Calculated properties

Crystal & Case & Functional & Dipole moment [D] \\
\hline
gaseous Ru(C4H6)(CO) & name: (butadiene)(carbonyl)ruthenium & ωB97M-V without VV10//ωB97X-D3(BJ) & 2.93 \\
gaseous SiH3OCH(CH3)2 & - & ωB97X-D3(BJ) & 1.33 \\
gaseous AuMe(NH3) & name: ammine(methyl)gold & ωB97M-V without VV10//ωB97X-D3(BJ) & 5.86 \\
gaseous HfCl(OH)2 & name: chlorodihydroxohafnium & ωB97M-V without VV10//ωB97X-D3(BJ) & 3.25 \\